Computed values

DFT (r2SCAN) predicts that the complex of an interstitial C atom and a substitutional S_Cu defect in Cu [#225] (4.03 Å pair in a 108-site cell, 1 host atom common to both first shells, C–Cu coordination number 6) has a distance of the sulfur atom from its nominal lattice position of 0.06 angstrom.